{"compound": "tetragonal ordered Si1.5Ge0.5C", "space_group": "I-4m2", "system": "(100) face, 8.1 Å thick film", "method": "GGA-PBEsol", "surface energy [J m⁻²]": 1.35}